Simulation summary

BiLaPd (F-43m), neutral La monovacancy, La-rich conditions / r²SCAN+rVV10 / defect formation energy 4.63 eV
NZr2 (P-3m1), neutral N monovacancy, N-rich conditions / r2SCAN meta-GGA / defect formation energy 4.15 eV
Pb3O4 (P42/mbc), neutral Pb vacancy, Pb-rich / r2SCAN meta-GGA / defect formation energy 5.34 eV
BaGe3Pd (I4mm), neutral Ba monovacancy, Ba-rich conditions / r²SCAN+rVV10 / defect formation energy 4.10 eV
Na3SbTe3 (P213), neutral Sb monovacancy, Sb-rich conditions / r²SCAN+rVV10 / defect formation energy 1.57 eV
TlGaTe2 (I4/mcm), neutral Tl vacancy, Tl-rich / r²SCAN+rVV10 / defect formation energy 1.06 eV
Cu2Te3Ti (C2/m), neutral Cu monovacancy, Cu-rich conditions / r2SCAN meta-GGA / defect formation energy 0.24 eV
Al3Ca3N5 (P-1), neutral N monovacancy, N-rich conditions / r2SCAN meta-GGA / defect formation energy 4.46 eV
Fe11O24Ti5 (P1), neutral O monovacancy, O-rich conditions / r2SCAN meta-GGA / defect formation energy 4.39 eV
CuNaTe2 (P21/c), neutral Cu monovacancy, Cu-rich conditions / r²SCAN+rVV10 / defect formation energy 0.45 eV
LiMoS2 (P-1), neutral Mo monovacancy, Mo-rich conditions / r²SCAN+rVV10 / defect formation energy 2.66 eV
Cu2NiO5Si (C2/m), neutral O monovacancy, O-rich conditions / r²SCAN+U / defect formation energy 3.02 eV
PtSnZn (F-43m), neutral Zn monovacancy, Zn-rich conditions / r2SCAN meta-GGA / defect formation energy 1.21 eV
C4HfNb2U (R3m), neutral C monovacancy, C-rich conditions / r2SCAN meta-GGA / defect formation energy 0.11 eV
AlC3Ti4 (P63/mmc), neutral Al monovacancy, Al-rich conditions / r2SCAN meta-GGA / defect formation energy 2.99 eV
GaPtZn (Pnma), neutral Ga monovacancy, Ga-rich conditions / r2SCAN meta-GGA / defect formation energy 1.51 eV
CaTm2Te4 (P2/m), neutral Te vacancy, Te-rich / r²SCAN+rVV10 / defect formation energy 3.74 eV
ordered Ba0.5Sr0.5TiO3 (P4/mmm), neutral O monovacancy, O-rich conditions / r2SCAN meta-GGA / defect formation energy 4.74 eV
ordered Sr0.8Ca0.2O (I4/m), neutral Ca monovacancy, Ca-rich conditions / r2SCAN meta-GGA / defect formation energy 8.47 eV
Fe2GeO5 (P-1), neutral O monovacancy, O-rich conditions / r²SCAN+U / defect formation energy 3.68 eV
211 MAX phase AlCCr2, neutral Al monovacancy, Al-rich conditions / r2SCAN meta-GGA / defect formation energy 2.69 eV
AsCuIn2Te2 (I-4m2), neutral Cu monovacancy, Cu-rich conditions / r2SCAN meta-GGA / defect formation energy 0.27 eV
Cr12Rh17 (I-43m), neutral Cr monovacancy, Cr-rich conditions / r2SCAN meta-GGA / defect formation energy 1.17 eV
CuAuS (Cmcm), neutral Cu vacancy, Cu-rich / r2SCAN meta-GGA / defect formation energy 0.36 eV
Ni2O4Ti (P4322), neutral O monovacancy, O-rich conditions / r2SCAN meta-GGA / defect formation energy 4.51 eV
Ge3SbTe5Tl (R3m), neutral Te monovacancy, Te-rich conditions / r²SCAN+rVV10 / defect formation energy 1.45 eV
Mg5VO6 (C2/m), neutral V vacancy, V-rich / r²SCAN+U / defect formation energy 1.36 eV
NiSiY (Pnma), neutral Ni monovacancy, Ni-rich conditions / r2SCAN meta-GGA / defect formation energy 1.62 eV
Y4Mg3Pt2 (P2/m), neutral Y vacancy, Y-rich / r2SCAN meta-GGA / defect formation energy 2.17 eV
MnPt2 (I41/amd), neutral Mn monovacancy, Mn-rich conditions / r2SCAN meta-GGA / defect formation energy 2.57 eV
InTe (P63/mmc), neutral Te monovacancy, Te-rich conditions / r²SCAN+rVV10 / defect formation energy 2.44 eV
Al2MgO4 spinel, neutral O monovacancy, O-rich conditions / r²SCAN+U / defect formation energy 7.38 eV